{"formula": "hexagonal tungsten disulphide", "sg": "P63/mmc, hexagonal", "case": "2H polytype, pure shear stress on the (10-10) plane in the [-12-10] direction", "xc": "r²SCAN+rVV10", "remark": "past the first instability in r2SCAN+rVV10", "volume change (at 14% shear strain) [%]": 0.8, "volume change (at 17.5% shear strain) [%]": 1.1, "volume change (at 21% shear strain) [%]": 1.3, "volume change (at 24.5% shear strain) [%]": 1.2, "volume change (at 28% shear strain) [%]": 0.6}
{"formula": "cubic ruthenium metal", "sg": "Fm-3m, cubic", "case": "uniaxial strain ⊥ (100), zero transverse strain", "xc": "r2SCAN", "remark": "run without spin, though a magnetic state lies lower at the highest stress; past the first instability in r2SCAN", "volume change (at 9% tensile strain) [%]": 9.0, "volume change (at 12% tensile strain) [%]": 12.0, "volume change (at 15% tensile strain) [%]": 15.0, "volume change (at 18% tensile strain) [%]": 18.0, "volume change (at 21% tensile strain) [%]": 21.0, "volume change (at 24% tensile strain) [%]": 24.0}
{"formula": "TaN", "sg": "P-62m", "case": "ε-phase structure, in tension along [2-1-10], other stresses relaxed", "xc": "r2SCAN", "volume change (at 1% tensile strain) [%]": 0.5, "volume change (at 2.5% tensile strain) [%]": 1.3, "volume change (at 5% tensile strain) [%]": 2.6, "volume change (at 7.5% tensile strain) [%]": 4.0, "volume change (at 10% tensile strain) [%]": 5.4, "volume change (at 12.5% tensile strain) [%]": 6.8}
{"formula": "cubic indium(III) arsenide", "sg": "F-43m, cubic", "case": "under uniaxial tension along [210], all other stress components relaxed", "xc": "r2SCAN", "volume change (at 1% tensile strain) [%]": 0.4, "volume change (at 2.5% tensile strain) [%]": 0.9, "volume change (at 5% tensile strain) [%]": 1.9, "volume change (at 7.5% tensile strain) [%]": 2.8, "volume change (at 10% tensile strain) [%]": 3.7, "volume change (at 12.5% tensile strain) [%]": 4.5}